DFT results

triclinic Zn₅HgSe₆ (space group P1) | LDA (remark: doubtful: it includes the strain energy of another functional's geometry) | excess enthalpy over a mechanical mixture of P3221 HgSe and P3221 ZnSe 12.42 meV per atom